[r2SCAN+U+rVV10] Ag2HgMnCl6 (space group R3): basal-plane hole effective mass = 3.1 m_0, hole eff. mass (c direction) = 13 m_0
[r2SCAN meta-GGA] LiPuO2(AsO4) (space group P-1): hole eff. mass (4° from [111]) = 2.8 m_0, hole eff. mass (22° from [11̄0]) = 41 m_0